[r²SCAN+rVV10] AlN(10-10), with one NH2 on each top Al and one H on each top N, reaction N-AlCl2* + NH2 → N-AlCl(NH2)* + Cl (ligand's substitution by a radical; following N-H* + AlCl3 → N-AlCl2* + HCl; the grafted Al is bonded to one N and two NH2 of the surface), 0.93 nm² cell (remark: so low a frequency is only rough): lower bound on the transition state's imaginary frequency = 159 cm-1
[r²SCAN+rVV10] Si(100) p(2×2) with buckled dimers and no adsorbates, reaction SiH3(NiPr2) → SiH3* + NiPr2* (dissociative adsorption), 1.18 nm² cell (remark: so low a frequency is only rough): lower bound on the transition state's imaginary frequency = 136 cm-1
[r²SCAN+rVV10] (2×1) Ge(100) with one bromine atom chemisorbed on each atom of the surface dimers, etch step (*Ge)2(*GeBr)GeBr + H2O(g) + H2O(g) → (*Ge)2(*GeBr)Ge(OH) + HBr(g) + H2O(g) (H2O replacing Br, with a second H2O as the proton's relay), 1.28 nm² cell (remark: the saddle may be that of another motion; so low a frequency is only rough): lower bound on the transition state's imaginary frequency = 35 cm-1
[r²SCAN+rVV10] α-cristobalite SiO2(101) with 4.9 single silanols per nm², reaction O-H* + BCl3 + pyridine → O-BCl2* + pyridine·HCl (first ligand exchange), 1.63 nm² cell (remark: the saddle covers only a later part of the step; so low a frequency is only rough): lower bound on the transition state's imaginary frequency = 105 cm-1